{"compound": "BaTiSb₂", "space_group": "I4/mmm", "method": "DFT-PBE", "density of states within about 0.2 eV of the Fermi level [states/eV per atom]": 0.928}
{"compound": "neodymium oxyselenide (Nd₂O₂Se)", "space_group": "P3̄m1", "method": "DFT-PBE", "density of states within about 0.2 eV of the Fermi level [states/eV per atom]": 2.274, "spin polarisation near the Fermi level [%]": 100, "largest spin moment on one atom [μB]": 2.867}